Calculated properties

Formula & Symmetry & Case & Functional & Unit cell dimension a [Å] & Lattice constant c [Å] & Mass per unit volume [g/cm^3] & Mean NN distance [Å] & Shortest bond length from Al to its first coordination sphere [Å] & Longest Al bond length in the first coordination shell [Å] \\
\hline
AlCrRh4Ga2 & P4/mmm & at 6 GPa & DFT (PBEsol) & 4.183 & 5.923 & 10.09 & 2.557 & 2.552 & 2.552 \\